LAK on r2SCAN geometries predicts that an O atom (bonded to 1 In, 1 Ga and 1 Zn at 1.82 to 2.05 Å) in low-density a-InGaZnO4 model with ρ = 5.24 g·cm⁻³ (defect-free, quenched sample 7) (remark: such values missed their lab check; a learned potential made the glass) has an oxygen-17 quadrupolar coupling C_Q of 4.45 MHz.